Simulation summary

## CsLuO2 in P63/mmc
PBE0 results
Eg (PBE0): 4.75 eV